Simulation summary

a free film of rock salt (Fm-3m) AlN (bare, from bulk and surface energies alone) was studied in one-shot HSE06 on r2SCAN+rVV10 orbitals and geometries (remark: the same calculation in r2SCAN+rVV10 missed its lab check; rough under about 2 nm), where its thickness below which it is more stable than the wurtzite (P63mc) phase (at that phase's density) equals 0.72 nm.